Simulation summary

1. (Ca, Zr) co-doped layered hexagonal Al₀.₇₅Sc₀.₂₅N with 4.17% Ca and 4.17% Zr on the cation sites, layers held flat, stress-free, one quasi-random Al32Sc12Zr2Ca2N48 cell: r²SCAN (remark: not checked against measurements) E − Ewz 108.2 meV per formula unit
2. layered hexagonal polymorph of AlN (kept unbuckled) with indium on 8.33% of all metal sites and every other basal plane left dopant-free, stress-free, Al44In4N48 cell: r²SCAN (remark: not checked against measurements) E − Ewz 291.0 meV per formula unit